formula & symmetry & method & remark & spin polarisation near the Fermi level [%] \\
\hline
Hf$_{3}$V$_{3}$C$_{5}$N & #123 & HSE12 & doubtful & 41.94 \\